Calculations on 4H-SiC (P63mc) with Se on 6.25% of the Si sites (3.0×10²¹ cm⁻³) (periodic array of neutral dopants, site beside 4 C (quasi-cubic), at the undoped r2SCAN lattice, site symmetry m) with r2SCAN (remark: not checked against measurements; another form is close in energy, and other methods may prefer it) yield a lattice strain parallel to c on releasing the cell constraint of 0.917 %, a fractional change in lattice spacing normal to c if the supercell were relaxed of 0.725 %, a Δa/a per unit doping concentration of 2.61 Å³ and a computed shift in band-gap energy when only the dopants' lattice strain is included of -0.008 eV.